{"compound": "wurtzite AlN", "space_group": "P63mc", "system": "Ca on Al's site, charge 0, spin 1/2, about Cs symmetry, nucleus: Al with 4 N at 1.88 to 1.90 Å, 3.28 Å from the atom with the most spin, mean of 2 alike", "method": "DD-PBE0 on HSE06 geometries", "remark": "the isotropic part lacks core polarization", "isotropic component of the aluminum-27 hyperfine interaction [MHz]": 0.37, "²⁷Al dipolar hyperfine coupling b (A_∥ = a_iso + 2b) [MHz]": 0.51}
{"compound": "alpha-Al2O3", "space_group": "R-3c", "system": "Os on Al's site, charge +2, spin 3/2, about C3 symmetry, nucleus: Al with 6 O at 1.84 to 1.98 Å, 3.52 Å from the atom with the most spin, mean of 3 alike", "method": "PBEsol on HSE06 geometries", "remark": "the isotropic part lacks core polarization", "isotropic component of the aluminum-27 hyperfine interaction [MHz]": 2.11, "²⁷Al dipolar hyperfine coupling b (A_∥ = a_iso + 2b) [MHz]": 0.63}